Simulation summary

Ga₇InSe₇Te [P3m1, #156], neutral Se vacancy (V_Se) (site 6 of 7), 48-atom cell, μ_i = μ_i(pure element) / HSE06+D3(BJ) (remark: doubtful: it includes the strain energy of another functional's geometry) / ΔE_f 3.85 eV
Cd₃S₃TeZn (11-20) surface [P3m1, #156], 8.3 Å thick film / HSE06 / calculated band gap 2.39 eV
Sn₂TaTi₃ (10-10) surface [P-3m1, #164], 16.1 Å thick film / r²SCAN / vacuum work function 4.22 eV
CrPdAs [Pnma], (001) surface, 15.1 Å film / PBEsol / surface energy per unit area 1.38 J/m^2
HfSb₃ [Cmcm, #63] / LDA / ΔH_f -0.31 eV per atom
PdSn₂SrZn, (100)-oriented film, with a thickness of about 9 Å, orientation given in the ordered crystal's own axes / LDA (remark: doubtful) / electronic density of states near the Fermi level (within about 0.2 eV) 0.546 states/eV per atom
Au₂TiZn₂ [Cmcm, #63] / PBEsol / electronic density of states near the Fermi level (within about 0.2 eV) 0.399 states/eV per atom / G_VRH 37.11 GPa / VRH Young's modulus 102.5 GPa / polycrystalline Poisson's ratio ν (Hill average) 0.381 / longitudinal sound velocity v_l (polycrystalline) 3.965 km s⁻¹ / polycrystalline shear wave velocity 1.741 km s⁻¹
zinc monoselenide (11-20) surface [R3m, #160], 4.0 Å thick film / HISS / valence band maximum below the vacuum level 6.85 eV [expt.: ZnSe (F-43m): ionisation energy = 6.7 eV (approximate value)]
AgAl₂MgSr [Imm2, #44], neutral Mg on the Sr site (Mg_Sr), 25 atoms per supercell / mBEEF / electronic density of states near the Fermi level (within about 0.4 eV) 0.433 states/eV per atom
BiSTe (110) surface [C2/m, #12], 12.3 Å thick film / PBEsol / surface energy per unit area 0.32 J/m^2
AlIn₂NP₂ [Imm2, #44] / MACE-MPA-0 (machine-learned potential) / G_VRH 30.18 GPa / VRH Young's modulus 81.19 GPa / polycrystalline Poisson's ratio ν (Hill average) 0.345 / H_V (empirical estimate) 4.557 GPa / longitudinal sound velocity v_l (polycrystalline) 5.251 km s⁻¹ / polycrystalline shear wave velocity 2.552 km s⁻¹
Ca4PbGeO8 [Cmmm] / B1WC / calculated band gap 3.36 eV